- tetragonal beryllium fluoride (BeF2) (I-4m2, No. 119): r²SCAN, of the electrons alone refractive index n 1.202, birefringence 0.003 [experiment: BeF2 (amorphous, glass): refractive index = 1.27 (at 589 nm)]
- monoclinic Na3ScO2N6 (C2/m, No. 12): r²SCAN, of the electrons alone, at long wavelengths refractive index n 1.688, birefringence 0.169
- P4N4Br8 (I-4): r²SCAN, of the electrons alone refractive index n 1.800, birefringence 0.045 [experiment: P4N4Br8 (Pnma): refractive index = 1.812 (single crystal, greatest principal value)]
- tetragonal beryllium iron fluoride (BeFeF4) (I-4, No. 82): PBE+U, of the electrons alone, at long wavelengths refractive index n 1.314, birefringence 0.005
- rhombohedral Sc2K2GeSe5 (R3m, No. 160): r²SCAN, of the electrons alone refractive index n 2.661, birefringence 0.549
- layered LiVO2 (R-3m): PBE+U, of the electrons alone refractive index n 2.286, birefringence 0.621
- trigonal strontium zinc phosphide (SrZn2P2) (P-3m1, No. 164): r²SCAN, of the electrons alone, at long wavelengths refractive index n 3.086, birefringence 0.097
- HfGeO4 (I41/a): r²SCAN, of the electrons alone refractive index n 2.083, birefringence 0.059
- triclinic sodium tricyanomethanide (NaC4N3) (P-1, No. 2): r²SCAN, of the electrons alone refractive index n 1.548, birefringence 0.260
- tetragonal TaAcMgRaO6 (P42/mmc, No. 131): r²SCAN, of the electrons alone refractive index n 2.065, birefringence 0.005